Simulation summary

r2SCAN+U predicts that a MoCuF6(011) slab in P-1 (top layer half a layer of Cu, then F, from the bulk band edges) has an electron affinity χ of 6.46 eV.
DFT-HSE06 predicts that a FeSi-type RuSi(111) slab in P2_13 (top layer Si, then 3 Ru, from the bulk band edges) has an electron affinity χ of 4.43 eV.
DFT-HSE06 predicts that a WSr2O5(100) slab in C2/c (top layer Sr, then 2 O, from the bulk band edges) has an electron affinity χ of 0.53 eV.
DFT-HSE06 gives the (0001) surface of GeSb4Te6S in P-3m1 (ending in Te over Sb and S, from the bulk band edges) an electron affinity χ of 4.23 eV.
DFT-HSE06 gives a VSnSr2O6(010) slab in P2_1/c (top layer O, then O and Sr2SnVO2, from the bulk band edges) an electron affinity χ of 3.72 eV.
Experimentally, In2O3 (Ia-3) has an electron affinity of 4.5 eV. DFT-HSE06 predicts that a Rh2O3(II)-type In2O3(100) slab (top layer O, then In, from the bulk band edges) has an electron affinity χ of 4.48 eV.
DFT-r2SCAN predicts that the (10-10) surface of ScGaO3 in P63cm (ending in O over ScGaO, O and ScGaO3, from the bulk band edges) has an electron affinity χ of 2.46 eV.
DFT-HSE06 gives a Bi3AsS6(001) slab in P2_1/m (top layer S, then Bi, from the bulk band edges) an electron affinity χ of 4.64 eV.
DFT-HSE06 gives an Ag3RbTe2(111) slab in C2/m (top layer Ag, then Te, from the bulk band edges) an electron affinity χ of 3.49 eV.
r2SCAN+U predicts that a Mn2ZnF6(001) slab in P4_2/mnm (top layer MnF2, then MnF2, from the bulk band edges) has an electron affinity χ of 2.33 eV.
r2SCAN+U gives a huntite-type LaFe3B4O12(11-23) slab (top layer 2 O (out of 3 O), then B, half a layer of Fe, O, half a layer of O, Fe, half a layer of B, O (out of LaO), half a layer of O and 3 O, from the bulk band edges) an electron affinity χ of 4.35 eV.
DFT-HSE06 predicts that the (001) surface of Ga4TiO8 in C2/m (ending in O over Ga, from the bulk band edges) has an electron affinity χ of 5.12 eV.
DFT-r2SCAN predicts that a half-Heusler SnNiTh(100) slab (top layer ThSn, then Ni, from the bulk band edges) has an electron affinity χ of 3.36 eV.
DFT-HSE06 gives a BaAs2F12(001) slab in P1 (top layer F, then F and F, from the bulk band edges) an electron affinity χ of 4.43 eV.
When HfO2 (phase not stated) is measured, the electron affinity is 2.5 eV. DFT-HSE06 predicts that a HfO2(100) slab in P4_2/nmc (top layer half a layer of HfO2, then HfO2, from the bulk band edges) has an electron affinity χ of 0.93 eV.
r2SCAN+rVV10 predicts that a ZnCd2MgTe4(001) slab in I-4 (top layer Cd (out of MgCd), then 2 Te, from the bulk band edges) has an electron affinity χ of 3.67 eV.
DFT-r2SCAN predicts that the (100) surface of Ba2V3O9 in P21 (ending in O (out of 3 O) over 2 O (out of 3 O) and V, from the bulk band edges) has an electron affinity χ of 5.27 eV.
DFT-HSE06 gives an antiperovskite BiCa3N(210) slab (top layer half a layer of CaBi, then Ca2N, from the bulk band edges) an electron affinity χ of 2.22 eV.
r2SCAN+rVV10 gives a GaIn2As3(001) slab in I-4m2 (top layer half a layer of Ga, then As, from the bulk band edges) an electron affinity χ of 4.69 eV.
DFT-r2SCAN predicts that a yavapaiite-type BaGeP2O8(100) slab (top layer O, then O and P, from the bulk band edges) has an electron affinity χ of 3.86 eV.
DFT-HSE06 gives a Nb3YS6(10-10) slab in P6_3/mcm (top layer NbS2, then YNbS2, from the bulk band edges) an electron affinity χ of 3.58 eV.
DFT-HSE06 predicts that a Ta6Mg3O11(01-11) slab in P-3m1 (top layer Ta4O5, then Mg, from the bulk band edges) has an electron affinity χ of 2.58 eV.
DFT-HSE06 predicts that a ZnSrF4(101) slab in I4_1/a (top layer F, then Zn, from the bulk band edges) has an electron affinity χ of 2.35 eV.
DFT-HSE06 gives a CaCTeO5(010) slab in Pbca (top layer O, then Te, from the bulk band edges) an electron affinity χ of 2.42 eV.